Computed values

crystal; case; method; remark; result
hydroxylated monoclinic HfO2(-111), with 2.3 terminal OH and 2.3 bridging OH per nm²; "O atom (bonded to C; O-C 1.14 Å; one of 2 alike) of intact adsorbed Cr(CO)6, coverage 0.76 per nm²"; r²SCAN ΔSCF on r²SCAN+rVV10 geometries; "its lab check passed, but had no case like this; a bond of the surface opens"; initial-state term of ΔE_B(O 1s) relative to the substrate line 2.44 eV
La₂O₃(0001) (hexagonal, hydroxylated, 10.0 OH/nm²); "O atom (in C2H3O2; bonded to C, and to La of the surface; accepting an H bond from O; one of 2 alike) of reacted acetic acid (split into C2H3O2 (on La) and H (on O)), coverage = 0.83/nm2"; r²SCAN ΔSCF on r²SCAN+rVV10 geometries; "not checked against measurements; one of several forms of this termination; the surface is metastable, as it has a lower form; other products may be lower"; initial-state term of ΔE_B(O 1s) relative to O attached to C in AcOH gas -1.06 eV